First-principles data

crystal, space group, case, functional, remark, result
rock-salt lead(II) selenide, "Fm-3m, no. 225", "Te on the Se site, using elemental reference phases for the atomic chemical potentials", rev-vdW-DF2 with HSE06 band edges, not checked against measurements, energy of defect formation with the Fermi level at the gap centre 0.52 eV; equilibrium charge state for a mid-gap Fermi level 0.00 e
ordered Hf0.5Zr0.5O2, "Cmmm, no. 65", "K on the Zr site, using elemental reference phases for the atomic chemical potentials", HSE06, a hybrid suits this metal reservoir poorly; not checked against measurements, energy of defect formation with the Fermi level at the gap centre 8.83 eV; equilibrium charge state for a mid-gap Fermi level -3 e; formation energy in the +1 charge state with the Fermi level at the valence band maximum 12.82 eV; formation energy in the 0 charge state with the Fermi level at the valence band maximum 13.66 eV; formation energy in the -3 charge state with the Fermi level at the valence band maximum 16.86 eV
2H-molybdenum ditelluride, "P63/mmc, no. 194", "interstitial O, using elemental reference phases for the atomic chemical potentials", r2SCAN+rVV10 with HSE06 band edges, a lower state may be missing; not checked against measurements, energy of defect formation with the Fermi level at the gap centre -0.71 eV; equilibrium charge state for a mid-gap Fermi level 0.00 e
ordered Ga0.25Al0.75P, "P-43m, no. 215", "Ni on the Ga site, ordered alloy, chemical potentials referenced to the elemental phases", HSE06, a hybrid suits this metal reservoir poorly; not checked against measurements, energy of defect formation with the Fermi level at the gap centre 1.41 eV; equilibrium charge state for a mid-gap Fermi level -1 e; formation energy in the 0 charge state with the Fermi level at the valence band maximum 1.89 eV; formation energy in the -1 charge state with the Fermi level at the valence band maximum 2.56 eV; formation energy in the -2 charge state with the Fermi level at the valence band maximum 4.58 eV
ordered Mg0.75Cd0.25Te, "P-43m, no. 215", "Ge on the Te site, ordered alloy, chemical potentials referenced to the elemental phases", HSE06, not checked against measurements, energy of defect formation with the Fermi level at the gap centre 3.87 eV; equilibrium charge state for a mid-gap Fermi level 0.00 e; formation energy in the +4 charge state with the Fermi level at the valence band maximum 1.56 eV; formation energy in the +2 charge state with the Fermi level at the valence band maximum 2.22 eV; formation energy in the 0 charge state with the Fermi level at the valence band maximum 3.87 eV; formation energy in the -1 charge state with the Fermi level at the valence band maximum 5.34 eV
rhombohedral bismuth(III) telluride, -, "interstitial Zn, using elemental reference phases for the atomic chemical potentials", r2SCAN+rVV10 with HSE06 band edges, a lower state may be missing; not checked against measurements, energy of defect formation with the Fermi level at the gap centre 0.02 eV; equilibrium charge state for a mid-gap Fermi level 2 e
Ga7AlAs8, F-43m, "Pt on Ga's site, an ordered alloy, on the 4a site with 4 As neighbours at a mean 2.46 Å, with the pure elements as reservoirs", r2SCAN with HSE06 band edges, not checked against measurements, energy of defect formation with the Fermi level at the gap centre 1.90 eV; equilibrium charge state for a mid-gap Fermi level 0.00 e
HfSiO4 (hafnium orthosilicate), "I41/amd, no. 141", "Re on the Hf site, using elemental reference phases for the atomic chemical potentials", rev-vdW-DF2 with HSE06 band edges, not checked against measurements, energy of defect formation with the Fermi level at the gap centre 9.73 eV; equilibrium charge state for a mid-gap Fermi level 0.00 e
BiSbTe3, "P2/m, no. 10", "Cd on the Bi site, ordered alloy, chemical potentials referenced to the elemental phases", r2SCAN+rVV10 with HSE06 band edges, an unsure finite-size correction; not checked against measurements, energy of defect formation with the Fermi level at the gap centre -0.29 eV; equilibrium charge state for a mid-gap Fermi level -1 e
ordered In0.25Al0.75P, "P-43m, no. 215", "Ta on the Al site, ordered alloy, chemical potentials referenced to the elemental phases", rev-vdW-DF2 with HSE06 band edges, not checked against measurements, energy of defect formation with the Fermi level at the gap centre 2.58 eV; equilibrium charge state for a mid-gap Fermi level 1 e
ordered Ga0.5Al0.5Sb, "P-4m2, no. 115", "Ag on the Al site, ordered alloy, chemical potentials referenced to the elemental phases", r2SCAN+rVV10 with HSE06 band edges, not checked against measurements, energy of defect formation with the Fermi level at the gap centre 1.89 eV; equilibrium charge state for a mid-gap Fermi level -2 e
orthorhombic antimony(III) sulfide, -, "interstitial Ti, using elemental reference phases for the atomic chemical potentials", r2SCAN+rVV10 with HSE06 band edges, a lower state may be missing; not checked against measurements, energy of defect formation with the Fermi level at the gap centre -1.87 eV; equilibrium charge state for a mid-gap Fermi level 4 e
Al7BN8, Cm, "Co on Al's site, an ordered alloy, on the 4b site with 4 N neighbours at a mean 1.90 Å, with the pure elements as reservoirs", r2SCAN with HSE06 band edges, not checked against measurements, energy of defect formation with the Fermi level at the gap centre 4.20 eV; equilibrium charge state for a mid-gap Fermi level -1 e
Pb2ZrTiO6, R3m, "Pt on Pb's site, on the 3a site with 9 O neighbours at a mean 2.77 Å, with the pure elements as reservoirs", r2SCAN with HSE06 band edges, not checked against measurements, energy of defect formation with the Fermi level at the gap centre 2.72 eV; equilibrium charge state for a mid-gap Fermi level 0.00 e
CaF2, Fm-3m, "Au on Ca's site, with the pure elements as reservoirs", r2SCAN with HSE06 band edges, not checked against measurements, energy of defect formation with the Fermi level at the gap centre 10.20 eV; equilibrium charge state for a mid-gap Fermi level -1 e
YAl3N4, "Cm, no. 8", "Mn on the Al site, ordered alloy, substitution at a 2a site surrounded by 4 nitrogen atoms on average 1.95 Å away, grown to best favour this substitution, with manganese and aluminum chemical potentials of -0.43 and -2.23 eV referenced to the pure elements", r2SCAN with HSE06 band edges, the host itself is unstable; the chemical potentials are unsure; not checked against measurements, energy of defect formation with the Fermi level at the gap centre 0.52 eV